Ba4SiGe (R-3m) was studied in r2SCAN50, where its calculated gap between filled and empty levels equals 2.084 eV.